Relaxed structures from a DFT study of Al(CH3CH(CH2)CH3)2I adsorbed on Al/Cu-terminated η2-CuAl(001) (axes b < c < a)

They can include metastable forms and reference structures, such as a clean host or a free molecule. Learned potentials proposed many of the starting structures, and made any amorphous part.

A slab (Al73C8Cu66H18I), relaxed in rev-vdW-DF2 with the first 96 atoms held:
166
Lattice="12.7364 0 0 -3.9308 11.6078 0 0 0 30" pbc="T T F"
Al 2.988 1.012 6
Al 9.356 1.012 6
Cu 0.957 2.48 6.026
Cu 7.325 2.48 6.026
Al 1.677 4.881 6
Al 8.045 4.881 6
Cu -0.354 6.35 6.026
Cu 6.015 6.35 6.026
Al 0.367 8.75 6
Al 6.735 8.75 6
Cu -1.664 10.219 6.026
Cu 4.704 10.219 6.026
Al 0.236 0.08 6.053
Al 6.604 0.08 6.053
Al -1.074 3.949 6.053
Al 5.294 3.949 6.053
Al -2.385 7.819 6.053
Al 3.984 7.819 6.053
Cu 3.058 3.192 7.314
Cu 9.426 3.192 7.314
Cu 1.748 7.061 7.314
Cu 8.116 7.061 7.314
Cu 0.438 10.931 7.314
Cu 6.806 10.931 7.314
Cu 5.284 1.789 7.399
Cu 11.652 1.789 7.399
Cu 3.973 5.659 7.399
Cu 10.341 5.659 7.399
Cu 2.663 9.528 7.399
Cu 9.031 9.528 7.399
Al 0.909 2.464 8.638
Al 7.277 2.464 8.638
Al -0.401 6.334 8.638
Al 5.967 6.334 8.638
Al -1.711 10.203 8.638
Al 4.657 10.203 8.638
Al 3.487 1.181 8.86
Al 9.855 1.181 8.86
Al 2.177 5.05 8.86
Al 8.545 5.05 8.86
Al 0.866 8.919 8.86
Al 7.235 8.919 8.86
Al 4.754 3.767 9.083
Al 11.123 3.767 9.083
Al 3.444 7.636 9.083
Al 9.812 7.636 9.083
Al 2.134 11.505 9.083
Al 8.502 11.505 9.083
Cu 1.69 0.572 10.321
Cu 8.059 0.572 10.321
Cu 0.38 4.442 10.321
Cu 6.748 4.442 10.321
Cu -0.93 8.311 10.321
Cu 5.438 8.311 10.321
Cu 2.605 3.039 10.406
Cu 8.974 3.039 10.406
Cu 1.295 6.908 10.406
Cu 7.663 6.908 10.406
Cu -0.015 10.777 10.406
Cu 6.353 10.777 10.406
Al 3.986 1.35 11.72
Al 10.354 1.35 11.72
Al 0.37 2.282 11.668
Al 6.738 2.282 11.668
Cu 4.707 3.75 11.694
Cu 11.075 3.75 11.694
Al 2.676 5.219 11.72
Al 9.044 5.219 11.72
Al -0.941 6.151 11.668
Al 5.427 6.151 11.668
Cu 3.397 7.62 11.694
Cu 9.765 7.62 11.694
Al 1.366 9.088 11.72
Al 7.734 9.088 11.72
Al -2.251 10.02 11.668
Al 4.117 10.02 11.668
Cu 2.086 11.489 11.694
Cu 8.455 11.489 11.694
Cu 1.75 0.593 12.982
Cu 8.119 0.593 12.982
Cu 0.44 4.462 12.982
Cu 6.808 4.462 12.982
Cu -0.87 8.331 12.982
Cu 5.498 8.331 12.982
Cu 2.666 3.059 13.067
Cu 9.034 3.059 13.067
Cu 1.355 6.928 13.067
Cu 7.723 6.928 13.067
Cu 0.045 10.798 13.067
Cu 6.413 10.798 13.067
Al 4.659 3.734 14.305
Al 11.028 3.734 14.305
Al 3.349 7.604 14.305
Al 9.717 7.604 14.305
Al 2.039 11.473 14.305
Al 8.407 11.473 14.305
Al 7.216 2.442 14.546
Al -0.469 6.31 14.544
Al 5.902 6.307 14.548
Al 0.865 2.46 14.569
Al -1.722 10.188 14.604
Al 4.593 10.183 14.551
Al 3.443 1.176 14.738
Al 9.791 1.159 14.774
Al 8.473 5.027 14.784
Al 2.106 5.053 14.767
Al 0.822 8.869 14.758
Al 7.171 8.898 14.778
Cu 5.431 1.836 16.048
Cu 1.219 0.407 16.117
Cu 11.807 1.842 16.077
Cu 4.12 5.698 16.082
Cu 10.49 5.706 16.078
Cu 2.808 9.578 16.081
Cu 9.187 9.585 16.082
Cu 7.567 0.406 16.188
Cu -0.091 4.259 16.185
Cu 6.264 4.273 16.188
Cu 4.961 8.147 16.174
Cu -1.415 8.173 16.188
Al 3.945 3.47 17.149
Al 2.658 7.367 17.141
Al 9.025 7.367 17.133
Al 1.298 11.229 17.139
Al 7.719 11.247 17.13
Cu 3.3 1.109 17.219
Al 10.353 3.504 17.163
Cu 9.68 1.125 17.286
Al 7.681 2.599 17.33
Cu 2.005 4.971 17.275
Cu 8.375 4.988 17.303
Al 0.014 6.471 17.297
Al 6.373 6.47 17.332
Cu 0.681 8.873 17.262
Cu 7.064 8.865 17.295
Al 5.064 10.342 17.331
Al 1.265 2.561 17.489
Al -1.416 10.306 17.605
H -1.966 8.048 19.24
H -3.222 10.309 19.378
Al 2.939 0.601 19.493
H 5.809 1.478 19.596
C -2.152 10.172 19.621
H 4.116 3.274 20.034
H 0.267 8.841 20.036
C -1.915 8.725 20.119
I 0.709 2.062 20.202
H 5.755 3.802 20.497
C 5.452 1.639 20.637
H 8.721 8.387 20.621
H -2.052 10.781 20.555
C 4.954 3.082 20.73
C -0.532 8.555 20.743
C 4.321 0.632 20.914
H -0.359 7.509 21.038
H 0.808 11.217 20.962
C 9.714 8.301 21.089
H 7.47 2.119 21.331
H 9.852 7.256 21.409
H 7.046 0.394 21.462
C 6.652 1.417 21.562
H -0.433 9.184 21.644
H 4.581 3.3 21.745
H 3.872 0.832 21.906
H -3.016 8.936 21.991
H 6.363 1.567 22.615

A slab (Al73C8Cu66H18I), relaxed in rev-vdW-DF2 with the first 96 atoms held:
166
Lattice="12.7364 0 0 -3.9308 11.6078 0 0 0 30" pbc="T T F"
Al 2.988 1.012 6
Al 9.356 1.012 6
Cu 0.957 2.48 6.026
Cu 7.325 2.48 6.026
Al 1.677 4.881 6
Al 8.045 4.881 6
Cu -0.354 6.35 6.026
Cu 6.015 6.35 6.026
Al 0.367 8.75 6
Al 6.735 8.75 6
Cu -1.664 10.219 6.026
Cu 4.704 10.219 6.026
Al 0.236 0.08 6.053
Al 6.604 0.08 6.053
Al -1.074 3.949 6.053
Al 5.294 3.949 6.053
Al -2.385 7.819 6.053
Al 3.984 7.819 6.053
Cu 3.058 3.192 7.314
Cu 9.426 3.192 7.314
Cu 1.748 7.061 7.314
Cu 8.116 7.061 7.314
Cu 0.438 10.931 7.314
Cu 6.806 10.931 7.314
Cu 5.284 1.789 7.399
Cu 11.652 1.789 7.399
Cu 3.973 5.659 7.399
Cu 10.341 5.659 7.399
Cu 2.663 9.528 7.399
Cu 9.031 9.528 7.399
Al 0.909 2.464 8.638
Al 7.277 2.464 8.638
Al -0.401 6.334 8.638
Al 5.967 6.334 8.638
Al -1.711 10.203 8.638
Al 4.657 10.203 8.638
Al 3.487 1.181 8.86
Al 9.855 1.181 8.86
Al 2.177 5.05 8.86
Al 8.545 5.05 8.86
Al 0.866 8.919 8.86
Al 7.235 8.919 8.86
Al 4.754 3.767 9.083
Al 11.123 3.767 9.083
Al 3.444 7.636 9.083
Al 9.812 7.636 9.083
Al 2.134 11.505 9.083
Al 8.502 11.505 9.083
Cu 1.69 0.572 10.321
Cu 8.059 0.572 10.321
Cu 0.38 4.442 10.321
Cu 6.748 4.442 10.321
Cu -0.93 8.311 10.321
Cu 5.438 8.311 10.321
Cu 2.605 3.039 10.406
Cu 8.974 3.039 10.406
Cu 1.295 6.908 10.406
Cu 7.663 6.908 10.406
Cu -0.015 10.777 10.406
Cu 6.353 10.777 10.406
Al 3.986 1.35 11.72
Al 10.354 1.35 11.72
Al 0.37 2.282 11.668
Al 6.738 2.282 11.668
Cu 4.707 3.75 11.694
Cu 11.075 3.75 11.694
Al 2.676 5.219 11.72
Al 9.044 5.219 11.72
Al -0.941 6.151 11.668
Al 5.427 6.151 11.668
Cu 3.397 7.62 11.694
Cu 9.765 7.62 11.694
Al 1.366 9.088 11.72
Al 7.734 9.088 11.72
Al -2.251 10.02 11.668
Al 4.117 10.02 11.668
Cu 2.086 11.489 11.694
Cu 8.455 11.489 11.694
Cu 1.75 0.593 12.982
Cu 8.119 0.593 12.982
Cu 0.44 4.462 12.982
Cu 6.808 4.462 12.982
Cu -0.87 8.331 12.982
Cu 5.498 8.331 12.982
Cu 2.666 3.059 13.067
Cu 9.034 3.059 13.067
Cu 1.355 6.928 13.067
Cu 7.723 6.928 13.067
Cu 0.045 10.798 13.067
Cu 6.413 10.798 13.067
Al 4.659 3.734 14.305
Al 11.028 3.734 14.305
Al 3.349 7.604 14.305
Al 9.717 7.604 14.305
Al 2.039 11.473 14.305
Al 8.407 11.473 14.305
Al 0.844 2.444 14.549
Al -0.462 6.309 14.543
Al 4.59 10.178 14.543
Al 7.25 2.446 14.582
Al 5.929 6.328 14.577
Al -1.774 10.178 14.55
Al 8.5 5.035 14.742
Al 9.805 1.135 14.767
Al 3.422 1.163 14.778
Al 2.115 5.028 14.774
Al 0.797 8.894 14.783
Al 7.166 8.925 14.763
Cu 10.488 5.705 16.047
Cu 5.439 1.848 16.084
Cu 11.796 1.839 16.082
Cu 6.276 4.277 16.133
Cu 4.131 5.709 16.08
Cu 2.814 9.573 16.077
Cu 9.179 9.571 16.082
Cu 1.214 0.411 16.174
Cu 7.575 0.431 16.19
Cu -0.106 4.276 16.184
Cu -1.415 8.14 16.186
Cu 4.97 8.126 16.189
Al 9.002 7.342 17.144
Al 1.336 11.229 17.116
Al 7.723 11.238 17.149
Al 3.982 3.51 17.151
Al 10.312 3.499 17.15
Cu 8.365 4.981 17.232
Al 2.68 7.374 17.167
Cu 3.318 1.127 17.296
Cu 9.674 1.134 17.282
Al 1.321 2.606 17.327
Cu 2.007 4.994 17.285
Al 0.01 6.468 17.323
Cu 7.066 8.844 17.268
Cu 0.696 8.853 17.3
Al -1.308 10.337 17.333
Al 5.079 10.34 17.295
Al 7.626 2.589 17.517
Al 6.334 6.434 17.505
H 6.277 1.985 19.049
H 10.796 5.546 19.424
H 3.066 11.315 19.383
Al 7.962 4.371 19.526
C 6.999 2.479 19.744
H 9.014 7.235 19.938
H 8.752 1.271 20.209
I 5.787 5.994 20.196
H -2.093 7.875 20.299
C 7.011 0.037 20.436
H 6.246 2.999 20.376
C 10.487 5.7 20.48
C 7.715 1.39 20.583
C 9.903 7.109 20.584
H 5.968 0.101 20.787
C 9.443 4.627 20.833
H 9.942 3.64 20.9
H 3.591 10.861 21.018
H -0.236 6.325 21.065
H -0.533 4.577 21.232
C -0.991 5.572 21.344
H 9.574 7.32 21.616
H 9.033 4.834 21.84
C 7.774 1.776 22.064
H 8.269 2.741 22.227
H -1.234 5.714 22.41
H 6.754 1.844 22.479
H 8.321 1.016 22.642

A slab (Al73C8Cu66H18I), relaxed in rev-vdW-DF2 with the first 96 atoms held:
166
Lattice="12.7364 0 0 -3.9308 11.6078 0 0 0 30" pbc="T T F"
Al 2.988 1.012 6
Al 9.356 1.012 6
Cu 0.957 2.48 6.026
Cu 7.325 2.48 6.026
Al 1.677 4.881 6
Al 8.045 4.881 6
Cu -0.354 6.35 6.026
Cu 6.015 6.35 6.026
Al 0.367 8.75 6
Al 6.735 8.75 6
Cu -1.664 10.219 6.026
Cu 4.704 10.219 6.026
Al 0.236 0.08 6.053
Al 6.604 0.08 6.053
Al -1.074 3.949 6.053
Al 5.294 3.949 6.053
Al -2.385 7.819 6.053
Al 3.984 7.819 6.053
Cu 3.058 3.192 7.314
Cu 9.426 3.192 7.314
Cu 1.748 7.061 7.314
Cu 8.116 7.061 7.314
Cu 0.438 10.931 7.314
Cu 6.806 10.931 7.314
Cu 5.284 1.789 7.399
Cu 11.652 1.789 7.399
Cu 3.973 5.659 7.399
Cu 10.341 5.659 7.399
Cu 2.663 9.528 7.399
Cu 9.031 9.528 7.399
Al 0.909 2.464 8.638
Al 7.277 2.464 8.638
Al -0.401 6.334 8.638
Al 5.967 6.334 8.638
Al -1.711 10.203 8.638
Al 4.657 10.203 8.638
Al 3.487 1.181 8.86
Al 9.855 1.181 8.86
Al 2.177 5.05 8.86
Al 8.545 5.05 8.86
Al 0.866 8.919 8.86
Al 7.235 8.919 8.86
Al 4.754 3.767 9.083
Al 11.123 3.767 9.083
Al 3.444 7.636 9.083
Al 9.812 7.636 9.083
Al 2.134 11.505 9.083
Al 8.502 11.505 9.083
Cu 1.69 0.572 10.321
Cu 8.059 0.572 10.321
Cu 0.38 4.442 10.321
Cu 6.748 4.442 10.321
Cu -0.93 8.311 10.321
Cu 5.438 8.311 10.321
Cu 2.605 3.039 10.406
Cu 8.974 3.039 10.406
Cu 1.295 6.908 10.406
Cu 7.663 6.908 10.406
Cu -0.015 10.777 10.406
Cu 6.353 10.777 10.406
Al 3.986 1.35 11.72
Al 10.354 1.35 11.72
Al 0.37 2.282 11.668
Al 6.738 2.282 11.668
Cu 4.707 3.75 11.694
Cu 11.075 3.75 11.694
Al 2.676 5.219 11.72
Al 9.044 5.219 11.72
Al -0.941 6.151 11.668
Al 5.427 6.151 11.668
Cu 3.397 7.62 11.694
Cu 9.765 7.62 11.694
Al 1.366 9.088 11.72
Al 7.734 9.088 11.72
Al -2.251 10.02 11.668
Al 4.117 10.02 11.668
Cu 2.086 11.489 11.694
Cu 8.455 11.489 11.694
Cu 1.75 0.593 12.982
Cu 8.119 0.593 12.982
Cu 0.44 4.462 12.982
Cu 6.808 4.462 12.982
Cu -0.87 8.331 12.982
Cu 5.498 8.331 12.982
Cu 2.666 3.059 13.067
Cu 9.034 3.059 13.067
Cu 1.355 6.928 13.067
Cu 7.723 6.928 13.067
Cu 0.045 10.798 13.067
Cu 6.413 10.798 13.067
Al 4.659 3.734 14.305
Al 11.028 3.734 14.305
Al 3.349 7.604 14.305
Al 9.717 7.604 14.305
Al 2.039 11.473 14.305
Al 8.407 11.473 14.305
Al -0.462 6.312 14.544
Al 5.893 6.314 14.527
Al -1.774 10.178 14.544
Al 4.599 10.187 14.549
Al 0.85 2.445 14.551
Al 7.247 2.442 14.574
Al 9.816 1.14 14.752
Al 3.428 1.161 14.775
Al 2.117 5.027 14.772
Al 8.471 5.052 14.79
Al 0.799 8.901 14.782
Al 7.173 8.906 14.765
Cu 5.446 1.844 16.083
Cu 11.806 1.845 16.082
Cu 6.291 4.262 16.145
Cu 4.132 5.707 16.079
Cu 10.484 5.707 16.052
Cu 2.814 9.581 16.077
Cu 9.185 9.573 16.079
Cu 1.221 0.411 16.171
Cu 7.586 0.43 16.174
Cu -0.105 4.281 16.185
Cu -1.401 8.145 16.181
Cu 4.97 8.152 16.162
Al 10.302 3.501 17.145
Al 7.732 11.245 17.147
Cu 9.689 1.129 17.248
Al 3.993 3.504 17.154
Al 2.683 7.377 17.158
Al 9.048 7.363 17.175
Al 1.378 11.247 17.169
Cu 3.327 1.124 17.289
Al 1.329 2.607 17.325
Cu 2.015 4.995 17.285
Cu 8.365 4.993 17.334
Al 0.02 6.474 17.32
Al 6.398 6.467 17.3
Cu 0.708 8.863 17.303
Cu 7.076 8.861 17.275
Al -1.287 10.344 17.32
Al 5.072 10.348 17.315
Al 7.637 2.586 17.527
H 5.466 6.33 19.145
H -1.463 5.731 19.254
Al 8.206 4.872 19.797
H 9.687 7.445 20.065
I 7.186 2.241 20.183
H 4.86 4.178 20.225
H 3.499 5.333 20.221
C 5.464 6.282 20.279
H 3.885 7.801 20.326
H 10.417 3.692 20.407
C -1.668 5.764 20.353
H 5.543 8.461 20.398
H -1.388 7.933 20.473
C 4.507 5.142 20.621
C 10.01 4.692 20.652
C -2.164 7.176 20.671
C 4.899 7.63 20.728
H 0.047 4.485 20.797
C 6.896 6.042 20.762
H 0.428 6.227 20.802
H 7.429 7.013 20.8
C -0.341 5.48 21.065
H 9.825 4.673 21.747
H 4.425 5.037 21.716
H 10.277 7.256 21.73
H 6.867 5.684 21.809
H 4.837 7.665 21.828
H -0.478 5.506 22.158

A slab (Al73C8Cu66H18I), relaxed in rev-vdW-DF2 with the first 96 atoms held:
166
Lattice="12.7364 0 0 -3.9308 11.6078 0 0 0 30" pbc="T T F"
Al 2.988 1.012 6
Al 9.356 1.012 6
Cu 0.957 2.48 6.026
Cu 7.325 2.48 6.026
Al 1.677 4.881 6
Al 8.045 4.881 6
Cu -0.354 6.35 6.026
Cu 6.015 6.35 6.026
Al 0.367 8.75 6
Al 6.735 8.75 6
Cu -1.664 10.219 6.026
Cu 4.704 10.219 6.026
Al 0.236 0.08 6.053
Al 6.604 0.08 6.053
Al -1.074 3.949 6.053
Al 5.294 3.949 6.053
Al -2.385 7.819 6.053
Al 3.984 7.819 6.053
Cu 3.058 3.192 7.314
Cu 9.426 3.192 7.314
Cu 1.748 7.061 7.314
Cu 8.116 7.061 7.314
Cu 0.438 10.931 7.314
Cu 6.806 10.931 7.314
Cu 5.284 1.789 7.399
Cu 11.652 1.789 7.399
Cu 3.973 5.659 7.399
Cu 10.341 5.659 7.399
Cu 2.663 9.528 7.399
Cu 9.031 9.528 7.399
Al 0.909 2.464 8.638
Al 7.277 2.464 8.638
Al -0.401 6.334 8.638
Al 5.967 6.334 8.638
Al -1.711 10.203 8.638
Al 4.657 10.203 8.638
Al 3.487 1.181 8.86
Al 9.855 1.181 8.86
Al 2.177 5.05 8.86
Al 8.545 5.05 8.86
Al 0.866 8.919 8.86
Al 7.235 8.919 8.86
Al 4.754 3.767 9.083
Al 11.123 3.767 9.083
Al 3.444 7.636 9.083
Al 9.812 7.636 9.083
Al 2.134 11.505 9.083
Al 8.502 11.505 9.083
Cu 1.69 0.572 10.321
Cu 8.059 0.572 10.321
Cu 0.38 4.442 10.321
Cu 6.748 4.442 10.321
Cu -0.93 8.311 10.321
Cu 5.438 8.311 10.321
Cu 2.605 3.039 10.406
Cu 8.974 3.039 10.406
Cu 1.295 6.908 10.406
Cu 7.663 6.908 10.406
Cu -0.015 10.777 10.406
Cu 6.353 10.777 10.406
Al 3.986 1.35 11.72
Al 10.354 1.35 11.72
Al 0.37 2.282 11.668
Al 6.738 2.282 11.668
Cu 4.707 3.75 11.694
Cu 11.075 3.75 11.694
Al 2.676 5.219 11.72
Al 9.044 5.219 11.72
Al -0.941 6.151 11.668
Al 5.427 6.151 11.668
Cu 3.397 7.62 11.694
Cu 9.765 7.62 11.694
Al 1.366 9.088 11.72
Al 7.734 9.088 11.72
Al -2.251 10.02 11.668
Al 4.117 10.02 11.668
Cu 2.086 11.489 11.694
Cu 8.455 11.489 11.694
Cu 1.75 0.593 12.982
Cu 8.119 0.593 12.982
Cu 0.44 4.462 12.982
Cu 6.808 4.462 12.982
Cu -0.87 8.331 12.982
Cu 5.498 8.331 12.982
Cu 2.666 3.059 13.067
Cu 9.034 3.059 13.067
Cu 1.355 6.928 13.067
Cu 7.723 6.928 13.067
Cu 0.045 10.798 13.067
Cu 6.413 10.798 13.067
Al 4.659 3.734 14.305
Al 11.028 3.734 14.305
Al 3.349 7.604 14.305
Al 9.717 7.604 14.305
Al 2.039 11.473 14.305
Al 8.407 11.473 14.305
Al 7.212 2.442 14.534
Al -0.457 6.305 14.549
Al -1.784 10.151 14.513
Al 0.865 2.48 14.557
Al 5.906 6.314 14.554
Al 4.602 10.182 14.55
Al 9.793 1.164 14.747
Al 3.449 1.141 14.772
Al 8.48 5.025 14.782
Al 2.112 5.05 14.781
Al 0.805 8.899 14.77
Al 7.185 8.902 14.786
Cu 1.258 0.439 16.033
Cu 11.805 1.823 16.02
Cu 5.434 1.849 16.059
Cu 4.129 5.693 16.097
Cu 10.497 5.709 16.076
Cu 2.823 9.57 16.081
Cu 9.192 9.626 16.125
Cu 7.592 0.41 16.168
Cu -0.084 4.25 16.204
Cu 6.278 4.285 16.184
Cu -1.398 8.147 16.185
Cu 4.982 8.16 16.188
Cu 9.713 1.13 17.25
Al 3.981 3.478 17.204
Al 10.377 3.503 17.153
Al 2.681 7.352 17.155
Al 9.061 7.39 17.162
Al 1.385 11.258 17.154
Cu 3.33 1.104 17.31
Al 7.721 2.61 17.288
Cu 2.011 4.946 17.305
Cu 8.393 5.003 17.299
Al 0.029 6.459 17.313
Al 6.404 6.495 17.328
Cu 0.717 8.864 17.28
Cu 7.103 8.908 17.31
Al -1.282 10.365 17.263
Al 5.13 10.373 17.309
Al 7.863 11.336 17.377
Al 1.278 2.529 17.463
H 4.555 3.339 19.322
H 0.447 9.37 19.577
Al 2.926 0.687 19.691
I 0.052 1.184 19.8
H 6.04 1.442 19.86
H -2.013 9.893 19.915
H 6.876 2.987 20.177
C 4.707 3.083 20.411
C 6.039 2.345 20.495
H -1.118 7.667 20.474
C -1.211 10.439 20.456
C 0.016 9.527 20.596
H 5.594 5.051 20.768
C 3.529 2.212 20.855
H 2.635 2.85 20.981
H 3.826 4.985 21.011
H 1.461 11.117 21.024
C 4.765 4.426 21.142
C -0.365 8.142 21.124
H 0.511 7.474 21.174
H 6.238 2.024 21.531
H 1.985 9.5 21.542
C 1.111 10.164 21.451
H -1.645 10.621 21.463
H 3.747 1.794 21.857
H -0.796 8.215 22.136
H 4.918 4.268 22.221
H 0.74 10.374 22.469
